Calculations on tetragonal La4YGa5(110) (P4/mmm, #123) (7.8 Å film) with GGA-PBEsol yield an electronic density of states near the Fermi level (within about 0.2 eV) of 1.155 states/eV per atom.
With r²SCAN, we obtain for V(Al)^0 (site 4 of 4) in tetragonal ScHf2Al9 (P4/mmm, #123) (24-atom cell) a mean outward relaxation of the nearest neighbours around the defect of -0.014 Å and a maximum host-atom displacement Δr_max of 0.104 Å.
Calculations on the (010) surface of Ca3Pt4Ga2 (C2/m) (8.5 Å film) with r²SCAN yield a mean nearest-neighbour (NN) spacing of 2.636 Å, a film thickness (nucleus to nucleus) of 6.495 Å and a shortest nearest-neighbor distance of 2.449 Å.
With GGA-PBEsol, we obtain for monoclinic SrCuMnSe3(010) (P21/m, #11) (3.9 Å film) an electronic density of states near the Fermi level (within about 0.2 eV) of 0.386 states/eV per atom, a spin polarization around the Fermi energy of 100 % and a maximum site-projected spin moment of 3.535 Bohr magnetons.
With HSE, we obtain for rhombohedral MgCd2Sn2Se5(11-20) (R3m, #160) (8.1 Å film) a theoretical direct gap Eg,dir of 1.389 eV.
With HSE12s, we obtain for Ca(Ba)^0 in triclinic Ba4Sr4Ca5 (P-1, #2) (26-atom cell) an electronic density of states near the Fermi level (within about 0.4 eV) of 1.177 states/eV per atom.
Calculations on tetragonal MnFeCo2Ni4 (P4/mmm, #123) with r²SCAN yield a lattice parameter along the a axis of 3.550 Å and a c-axis lattice parameter of 7.063 Å.
With r²SCAN, we obtain for monoclinic K4Y2Sb2Se7I (Cm, #8) (close pair) (remark: doubtful) a pair interaction energy E_int (negative values indicate attraction) of -0.425 eV.
Calculations on Cd(In) (site 2 of 2) in tetragonal ordered In0.75Al0.25Sb (I-42m, #121) (1 in 12) with PET-MAD-S 1.6+D3(BJ) (machine-learned potential) yield a ΔE_sub of 0.42 eV.
With SevenNet-l3i5 (machine-learned potential), we obtain for Mo3WS6 (Pm) an average volume per atom of 16.8 Å3/atom.
With GGA-PBEsol, we obtain for the (100) surface of Ni3Sb (I4/mmm) (9.2 Å film) a surface formation energy of 1.97 J/m^2.
Calculations on Cu(Ir) in tetragonal TiIrCoAl (P4mm, #99) (1 in 8) with PET-OMat-S (machine-learned potential) yield a ΔE_sub of 1.39 eV.